Simulation summary

compound	system	theory	remark	result
(2×1)-reconstructed bare diamond(100) surface with unbuckled dimers	Cl atom (bonded to Mo, and to C of the surface) of intact adsorbed MoO2Cl2, at a coverage of 0.99/nm²	r2SCAN on r2SCAN+rVV10 geometries	partly dissociated, with a bond stretched by over 18%	initial-state Bader charge of Cl (no core hole) -0.24 e; final-state partial charge on Cl from Bader analysis, including the charge of the core hole 0.22 e; number of electrons gained by the adsorbate on core-hole formation from Bader analysis, which overestimates the charge transfer 0.43
OH-terminated amorphous HfO2 (6.7 OH nm⁻²)	Cl atom (bonded to Ge, and to Hf of the surface) of intact adsorbed GeCl4, at a coverage of 0.84/nm²	r2SCAN on r2SCAN+rVV10 geometries	one small patch, and a learned potential made the glass; at best metastable, as a reacted form is lower	initial-state Bader charge of Cl (no core hole) -0.62 e; final-state partial charge on Cl from Bader analysis, including the charge of the core hole 0.04 e; number of electrons gained by the adsorbate on core-hole formation from Bader analysis, which overestimates the charge transfer 0.19
hydroxylated monoclinic ZrO2(-111), with 4.5 bridging OH per nm²	Cl atom (in BCl2; bonded to B, and to Zr of the surface; one of 2 alike) of the adsorbed product of the step O-H* + BCl3 → O-BCl2* + HCl, coverage 0.75 per nm²	r2SCAN on r2SCAN+rVV10 geometries	the product may have lower forms	initial-state Bader charge of Cl (no core hole) -0.69 e; final-state partial charge on Cl from Bader analysis, including the charge of the core hole 0.03 e; number of electrons gained by the adsorbate on core-hole formation from Bader analysis, which overestimates the charge transfer 0.25
adsorbate-free Rh (111) facet	Cl atom (in Cl3W; bonded to W, and to 2 Rh of the surface) of the adsorbed product of the step WCl4* → WCl3* + Cl* (earlier: WCl5 dissociates at its bond to Cl), at a coverage of 1.01/nm²	r2SCAN on r2SCAN+rVV10 geometries	the product may have lower forms	initial-state Bader charge of Cl (no core hole) -0.46 e; final-state partial charge on Cl from Bader analysis, including the charge of the core hole -0.04 e; number of electrons gained by the adsorbate on core-hole formation from Bader analysis, which overestimates the charge transfer 0.74
adsorbate-free Co (0001) facet	Cl atom (in Cl3OW; bonded to W, and to Co of the surface) of reacted WOCl4 (split into Cl3OW (on Co) and Cl (on Co)), at a coverage of 1.19/nm²	r2SCAN on r2SCAN+rVV10 geometries	other products may be lower	initial-state Bader charge of Cl (no core hole) -0.53 e; final-state partial charge on Cl from Bader analysis, including the charge of the core hole -0.02 e; number of electrons gained by the adsorbate on core-hole formation from Bader analysis, which overestimates the charge transfer 0.70
Si(100)-(2×1) with every dimer capped by one NH2 and one H, the NH2 groups aligned on one side of the row	Cl atom (bonded to Ta; one of 5 alike) of intact adsorbed TaCl5, at a coverage of 0.85/nm²	r2SCAN on r2SCAN+rVV10 geometries	less sure, as electrons probably drifted into a level that the hole pulls down	final-state partial charge on Cl from Bader analysis, including the charge of the core hole 0.08 e; number of electrons gained by the adsorbate on core-hole formation from Bader analysis, which overestimates the charge transfer 0.15